DFT results

crystal  symmetry  case  theory  remark  result
initially bare wurtzite ZnO(10-10), then modified (O replaced by 2 Cl: 1.5 per nm²)  -  recoil ejection of Zn from the surface, kick along the outward normal to the Zn atom, which has 2 Zn-O and 2 Zn-Cl bonds to the surface and lies 2.85 Å below the highest atom, 1.34 nm² cell at 0 K  r2SCAN+rVV10 on r2SCAN geometries  not checked against measurements  frozen-atom removal energy (to take neutral Zn far away with every atom frozen) 7.38 eV
single H atom inserted into amorphous Ti42C17N41  -  in one cell, at the highest saddle of the easiest endless path, with nearby atoms C 1.43, C 1.52, Ti 1.87, Ti 1.95 Å away  r2SCAN  a learned potential made the glass  imaginary vibrational frequency of H in the fixed host (lowest of three modes) 1298 cm⁻¹; vibrational frequency of H in the fixed host (middle of three modes) 1044 cm⁻¹; vibrational frequency of H in the fixed host (highest of three modes) 1812 cm⁻¹
bare (111)-oriented Al  -  band of the rock of CH3 bonded to N (the 2nd highest in wavenumber of 3 such; 4 modes per cell) at the reacting site after the step Hf(NMe2)4 → Hf(NMe2)3* + NMe2*, 1.1 nm² cell  r2SCAN+rVV10  such values missed their lab check in r2SCAN+rVV10; the product may have lower forms  harmonic wavenumber of the band's lowest mode 1138 cm-1; harmonic wavenumber of the band's highest mode 1158 cm-1
tetragonal (P42/nmc) phase of Hf0.75Zr0.25O2 doped with Gd on 12.5% of cation sites, with 3.12% of the O sites vacant for charge compensation  -  stress-free, one quasi-random Hf21Zr7Gd4O62 cell  HSE06  the same calculation in r2SCAN+rVV10 missed its lab check; the tetragonal cell is distorted, and is tetragonal only on average; the cell is held, and may deform if free; linear only in small fields; nearer to cubic than to tetragonal  mean static permittivity (at fixed strain) 26.7; lowest principal static permittivity (at fixed strain) 24.4; middle principal static permittivity (at fixed strain) 26.6; highest principal static permittivity (at fixed strain) 28.9
AlN  -  Os_Al center, charge -2, spin 3/2, about C3v symmetry, nucleus: Al with 4 N at 1.83 to 1.92 Å, 3.09 Å from the atom with the most spin, mean of 6 alike  HSE06  the isotropic part lacks core polarization  principal ²⁷Al hyperfine value (smallest in size) -0.65 MHz; principal ²⁷Al hyperfine value (middle in size) -2.47 MHz; principal ²⁷Al hyperfine value (largest in size) -2.82 MHz
A-La2O3  -  substitutional vanadium on the La site, net spin 1 μB at charge +1 and 2 μB at charge 0  DD-r2SCAN  the host also self-traps holes; from an extrapolated curve; such barriers missed their lab check, and real ones can be far lower  classical capture barrier from the configuration-coordinate curves (hole capture at charge 0) 0.58 eV
BiSbTe3  P2/m  Mg on Sb's site, an ordered alloy  DD-RSH-CAM  -  distance from the Mg atom to its nearest neighbour, Te (charge -1) 2.93 Å; displacement of the Mg atom from the lattice site (charge -1) 0.05 Å
Ga DB (3 N back-bonds) with Ge on the Ga site, Si3N4 on polar Al0.25Ga0.75N, near-interface  -  0.6 Å into the Al0.25Ga0.75N from interface 1, the metal face, (0001), of Al0.25Ga0.75N against Si3N4  HISS  one site in one model; one charge is only metastable; the carrier is trapped on other atoms nearby; the same calculation in HSE06 missed its lab check  transition level above valence band of Al0.25Ga0.75N (-1/-2) 4.78 eV
β-Si3N4(0001) surface terminated with 6.0 NH2 and 6.0 NH per nm²  -  band of the symmetric N-H stretch of weakly hydrogen-bonded NH2 bonded to Si (one mode per cell) at the reacting site before the step N-H* + SiHCl3 → N-SiHCl2* + HCl, 1.5 nm² cell  PBEsol  -  mean length of the stretching bonds 1.023 Å
sublimation In2(C8H18As)2(Et)4(s) → In2(C8H18As)2(Et)4(g) (C8H18As has SMILES CC(C)(C)[As-]C(C)(C)C)  -  molecular crystal, space group P2/c, 2 formula units per primitive cell  rev-vdW-DF2  this method missed its lab check on differences between like compounds; this functional's sublimation energies depend on the pseudopotentials  sublimation enthalpy at 298 K 153.2 kJ/mol
a-SiO2 surface with an areal OH density of 4.1 × 10¹⁴ cm⁻²  -  reaction O-H* + O-Ga(NMe2)2* → (O)2Ga(NMe2)* + HNMe2 (later ligand exchange; following O-H* + Ga(NMe2)3 → O-Ga(NMe2)2* + HNMe2; the grafted Ga is bonded to one O and one OH of the surface), 1.45 nm² cell  HSE06-D3(BJ)//r2SCAN+rVV10  r2SCAN+rVV10 missed its lab check on barriers; one patch of a glass that a learned potential made; the starting surface has a lower form  activation barrier (from the start of the path) 0.02 eV; reverse barrier (from the adsorbed products) 0.10 eV
otherwise chlorine-covered germanium (001)-(2×1) surface  -  reaction F* + H* → HF(g) (recombinative desorption) at the two atoms of one dimer (Ge-F and Sn-H), 2.56 nm² cell  transition-state theory on rev-vdW-DF2//r2SCAN+rVV10  r2SCAN+rVV10 missed its lab check on barriers  log10 of the rate constant of crossing the barrier in s⁻¹ (300 °C) 1.3; log10 of the rate constant of crossing the barrier in s⁻¹ (400 °C) 3.0; log10 of the rate constant of crossing the barrier in s⁻¹ (500 °C) 4.3
Hf in place of one Mo atom 5.2 Å below the Mo(111) surface  -  -  BEEF-vdW on rescaled rev-vdW-DF2 geometries  the same calculation in rev-vdW-DF2 missed its lab check on pure metals  substitution energy (Hf taken from solid Hf, Mo returned to solid Mo) -0.13 eV
inward diffusion of C at the Si/Ti-terminated TiSi(210) surface  -  axes b < c < a, 1.0 C atoms/nm², from its most stable site up to 2.15 Å deep to that 2.15 to 4.3 Å deep  r2SCAN+rVV10 + harmonic transition-state theory on rescaled rev-vdW-DF2 geometries and vibrations  not checked against measurements; a host atom moved far off its site  log10 of the rate constant in s⁻¹ (200 °C) -7.2; log10 of the rate constant in s⁻¹ (300 °C) -3.7; log10 of the rate constant in s⁻¹ (400 °C) -1.3
WS2  -  S primary knock-on atom (PKA), 2H polytype, bonded to 3 W, 150-atom cell at 0 K, at r2SCAN+rVV10's lattice, kicked about 3° off [000-1], 128° from pointing at a bonded neighbour, on a line that passes 0.2 Å from the W atom 4.7 Å ahead, one trajectory after a recoil of 9.09 eV  r2SCAN  not checked against measurements  energy stored in the relaxed damage 6.51 eV
bare NiAl(110)  -  ordered monolayer of C6H6O (R-OH → RO* + ½ H2, R = phenyl)  BEEF-vdW on rev-vdW-DF2 geometries  this kind of calculation missed its lab check  packing density with the lowest energy per molecule (out of 3.46 and 4.33) 4.33 molecules/nm²